With PET-OMat-S (machine-learned potential), we obtain for PtCo2Si6 (P-3m1) a volume of 13.9 Å3/atom.

With PET-OMat-S (machine-learned potential), we obtain for AlHgSc6C2 (P4/mmm, tetragonal) (under biaxial strain of -0.75% in the (001) plane) a volume of 18.3 Å3/atom.